## Si substituting for Co at the coincidence interface of B20 CoSi(001) with TiN(001), substituting on the most open Co site, one antisite atom per 0.77 nm², matched at 4:9 surface cells, rotated by 0°, TiN strained by -2.4% and -2.4%
r2SCAN results
remark: not checked against measurements; an idealized interface, with no sites tried inside the TiN; r2SCAN probably overstates its magnetism; the host has moments that may be an artifact; the interface was relaxed in a higher electronic state; the antisite atom relaxes over 1 Å off that site
segregation energy E_seg (zero: solute substituting in bulk CoSi, negative: bound): -1.35 eV